formula & system & functional & remark & log10 of the site-normalised net rate (s⁻¹) at 150 °C, parallel reactions not considered & log10 of the site-normalised net rate (s⁻¹) at 250 °C, parallel reactions not considered & log10 of the site-normalised net rate (s⁻¹) at 350 °C, parallel reactions not considered \\
\hline
amorphous SiO2 with 4.1 OH per nm² & reaction O-[C8H11O2Si]* + Ru(EtCp)2 → O-Ru(EtCp)* + [C8H11O2Si]EtCp (Ru(EtCp)2 = bis(ethylcyclopentadienyl)ruthenium) at a full inhibitor layer of trimethoxy(phenyl)silane (bound by SiPh(OMe)3 + H* → SiC8H11O2* + CH4O; 2.1 per nm²), 1.45 nm² cell, gas at 10 Pa & transition-state theory on ωB97M-V//r²SCAN+rVV10 & not checked against measurements; a higher saddle may lie on the way; from a constrained structure, not a true saddle; one patch of a glass that a learned potential made; the separated products may be too high; the slab has a lower form; with estimated vibrations & -41.5 & -34.0 & -29.1 \\